When complex of Hf_Mo and a nearby H adatom in unsupported monolayer 2H-MoS₂ is calculated with rev-vdW-DF2 (remark: the same atoms are lower as another defect; a lower bound, as the guest's own compounds aren't counted; not checked against measurements), the formation energy when neutral (Mo-rich, with Hf from hcp Hf and H from H2 gas) is 0.10 eV and the formation energy when neutral (S-rich, with Hf from hcp Hf and H from H2 gas) is -2.57 eV.